1. NaCu3Hf2O6 (C2/m): r2SCAN meta-GGA density ρ 6.82 g cm⁻³, energy above the convex hull of competing phases 40 meV/atom, atomisation energy per atom 5.83 eV atom⁻¹
2. CaAuO2 (Cmce): r2SCAN meta-GGA magnetic moment 0.00 μB/atom
3. NaHoSe2 (R-3m): r2SCAN+rVV10 V/N 24.8 Å³/atom
4. Bi4MgS7 (P-3m1): r2SCAN+rVV10 density ρ 6.06 g cm⁻³, energy above the convex hull of competing phases 44 meV/atom, atomisation energy per atom 3.41 eV atom⁻¹